PBE run on Cs4MnNi3F12 (R-3m) finished: mean atomic volume = 17.2 Å3/atom
PBEsol run on SnSi2 (P-3m1) finished: mean atomic volume = 24.5 Å3/atom
SevenNet-0 (machine-learned potential) run on Pb3SSe2 (C2/m), (001)-plane biaxial strain: +2.4% finished: mean atomic volume = 29.6 Å3/atom
PBEsol run on Pt6AgZn (P4/mmm), uniaxial strain ε = +1% along [100] finished: mean atomic volume = 14.9 Å3/atom